Crystal, Symmetry, System, Functional, Remark, Result
Ca3Cu2Zn2As4, P-3m1, conduction-band electrons, HSE06+SOC, -, thermoelectric power (TEP) at 900 K with doping of 1e+18 per cubic centimetre -38 μV K⁻¹; thermoelectric power (TEP) at 900 K with doping of 1e+19 per cubic centimetre -447 μV K⁻¹; thermoelectric power (TEP) at 900 K with doping of 1e+20 per cubic centimetre -316 μV K⁻¹; thermoelectric power (TEP) at 900 K with doping of 1e+21 per cubic centimetre -145 μV K⁻¹
Y3BiO6, Cmc21, conduction-band electrons, r2SCAN+SOC, -, thermoelectric power (TEP) at 900 K with doping of 1e+18 per cubic centimetre -658 μV K⁻¹; thermoelectric power (TEP) at 900 K with doping of 1e+19 per cubic centimetre -460 μV K⁻¹; thermoelectric power (TEP) at 900 K with doping of 1e+20 per cubic centimetre -266 μV K⁻¹; thermoelectric power (TEP) at 900 K with doping of 1e+21 per cubic centimetre -98 μV K⁻¹
In3GeO6, Cmc21, holes, r2SCAN+SOC, "The undoped crystal's own electrons and holes change the coefficient by 10 μV/K or more up to 10²¹ per cm³ at 300 K, up to 10²¹ at 600 K and up to 10²¹ at 900 K, and the second set's often at heavier doping and lower temperature too. Those values, of which some even have their sign reversed, hang on the overlap, and on giving electrons and holes the same relaxation time. r2SCAN can close a real gap. HSE06 gives these bands no gap", thermoelectric power (TEP) at 900 K with doping of 1e+18 per cubic centimetre -2 μV K⁻¹; thermoelectric power (TEP) at 900 K with doping of 1e+19 per cubic centimetre -2 μV K⁻¹; thermoelectric power (TEP) at 900 K with doping of 1e+20 per cubic centimetre -2 μV K⁻¹; thermoelectric power (TEP) at 900 K with doping of 1e+21 per cubic centimetre -6 μV K⁻¹
BaGeSi3O9, P-6c2, conduction-band electrons, HSE06+SOC, -, thermoelectric power (TEP) at 900 K with doping of 1e+18 per cubic centimetre -557 μV K⁻¹; thermoelectric power (TEP) at 900 K with doping of 1e+19 per cubic centimetre -360 μV K⁻¹; thermoelectric power (TEP) at 900 K with doping of 1e+20 per cubic centimetre -176 μV K⁻¹